We ran GGA-PBEsol on a neutral Al-on-Zr antisite (site 2 of 2) in Zr4AlC2Sb (P-6m2) (32-atom cell) and found that its electronic density of states near the Fermi level (within about 0.4 eV) is 0.428 states/eV per atom.
When CuNi5Te8 (I-4m2) is calculated with rMS-RPBEl, the electronic density of states near the Fermi level (within about 0.4 eV) is 0.609 states/eV per atom.
When Hf_Y in MgYRh (P31m) (1 in 9) is calculated with GGA-PBEsol, the substitutional energy is 0.55 eV.
When Ge_Pd^0 (next to 4 Ge, 4 Ni, 4 Pd and 1 Si) in Pd2Ni2GeSi (P4mm) (24-atom cell) is calculated with optB86b-vdW, the electronic density of states near the Fermi level (within about 0.4 eV) is 0.357 states/eV per atom.
When RhCoNiAl3 (P4mm) is calculated with r²SCAN, the electronic density of states near the Fermi level (within about 0.4 eV) is 0.310 states/eV per atom, the spin polarization near E_F is 19.65 % and the maximum local spin moment is 0.780 μ_B.
We ran r²SCAN on Hf2ZrRu3Co3Al3 (Imm2) and found that its V/N is 14.4 Å³/atom.
We ran r²SCAN on Ga substituting for Si in PtSi2 (Pnnm) (1 in 16) and found that its a is 5.674 Å, its lattice constant b is 6.039 Å, its unit-cell edge length c is 2.813 Å, its ⟨d⟩ from the doped site to its 6 NNs is 2.612 Å and its change in cell volume per atom is 0.549 %.
We ran r²SCAN on Fe4PdPtB4 (P4/m) and found that its formation enthalpy is -0.10 eV per atom.